| Formula | Space group | Case | Functional | Remark | Result |
|---|---|---|---|---|---|
| ZrAuIn | - | film, in (10-10) orientation,, thickness t ≈ 12 Å (ordered-cell indices), Cu substitution at the outermost Au sites | GGA-PBEsol | - | magnetic moment 0.11 μB/atom |
| FePtNi2 | I-4m2 | (100) surface, 3.6 Å film | GGA-PBEsol | - | density of states within about 0.2 eV of the Fermi level 1.133 states/eV per atom; spin polarisation near the Fermi level -64.76 %; largest spin moment on one atom 3.091 μB |
| magnesium hexafluorostannate (MgSnF<sub>6</sub>) | No. 148 | - | HSE | - | calculated widest gap near the Fermi level 7.697 eV; calculated gap between filled and empty levels 7.697 eV |
| Sr<sub>3</sub>AlO | No. 221 | - | r²SCAN | - | density of states within about 0.4 eV of the Fermi level 0.658 states/eV per atom; shear modulus (Hill average) 22.07 GPa; Young's modulus (Hill average) 56.59 GPa; elastic constant C11 57.66 GPa; elastic constant C12 35.96 GPa; elastic constant C44 35.39 GPa |
| antiperovskite Sm<sub>3</sub>AlC | - | - | GGA-PBEsol | - | density of states within about 0.4 eV of the Fermi level 4.289 states/eV per atom; spin polarisation near the Fermi level 75.95 %; largest spin moment on one atom 5.295 μB |
| MgSn4Te5 | R-3m | (11-20) surface, 4.4 Å film | GGA-PBEsol | - | ionization potential 4.89 eV |
| WMo<sub>2</sub>S<sub>3</sub>Te<sub>3</sub> | No. 8 | 2D slab, 2-layer slab | rVV10 | - | cleavage energy 0.64 J/m2 |
| Sr<sub>2</sub>WAgO<sub>6</sub> | No. 12 | La<sub>Sr</sub>, 1-in-6 replacement | r²SCAN-L | doubtful: it includes the strain energy of another functional's geometry | substitution energy -2.79 eV |
| Ti<sub>2</sub>AlN | No. 194 | - | PBEsol+DMFT | - | largest lasting moment of a d shell in the paramagnet 0.084 μB; largest instantaneous moment of a d shell 1.553 μB |
| VCo<sub>3</sub> | - | film, in (0001) orientation,, ~14 Å thick, outermost Co replaced by Fe | GGA-PBEsol | doubtful | density of states within about 0.2 eV of the Fermi level 1.085 states/eV per atom; spin polarisation near the Fermi level -9.79 %; largest spin moment on one atom 1.978 μB |
| Ag<sub>2</sub>CrBr<sub>6</sub> | No. 148 | 2D slab, 2-layer slab | r²SCAN+rVV10 | - | magnetic moment 0.22 μB/atom |
| Ga<sub>2</sub>Al<sub>3</sub>BN<sub>6</sub> | No. 146 | Ge<sub>Ga</sub> (site 2 of 2), 1-in-8 replacement | LDA | doubtful: it includes the strain energy of another functional's geometry | substitution energy 2.96 eV |
| BaIrP | No. 64 | (001) facet, 11.5 Å thin film | GGA-PBEsol | - | calculated band gap 0.00 eV |
| K2PbW2O8 | R-3m | - | r²SCAN+rVV10 | doubtful: it includes the strain energy of another functional's geometry | formation energy -2.24 eV/atom |
| PtCu2Al | F-43m | - | r²SCAN | - | lattice constant a 5.936 Å; density 11.09 g/cm³; mean distance to the nearest neighbour 2.570 Å; shortest distance between two atoms 2.570 Å |
| In<sub>3</sub>Ga<sub>2</sub>AsSb<sub>4</sub> | No. 8 | - | HSE | doubtful: it includes the strain energy of another functional's geometry | formation energy -0.25 eV/atom |